Task: estimate the transition-state theory on optB88-vdW//r2SCAN+rVV10 result for the reaction Ru(tmm)(CO)3 → Ru(tmm)(CO)2* + CO* (Ru(tmm)(CO)3 = tricarbonyl(trimethylenemethane)ruthenium) at a full inhibitor layer of imidazole (bound by imidazole → C3H3N2* + ½ H2; 6.1 per nm²) on clean (111) facet of Cu (1.48 nm² surface unit cell, gas-phase pressure of 10 Pa) (remark: not checked against measurements; a higher saddle may lie on the way; a product has no bond to the surface, and might desorb; a surface atom is drawn up, over an unknown barrier; from a constrained structure, not a true saddle; the product can fall back, so it assumes a further step that takes 1 s; with estimated vibrations).
Answer: log10 of the net turnover frequency in s⁻¹ at 150 °C, neglecting competing reactions -25.6, log10 of the net turnover frequency in s⁻¹ at 250 °C, neglecting competing reactions -23.2 and log10 of the net turnover frequency in s⁻¹ at 350 °C, neglecting competing reactions -21.6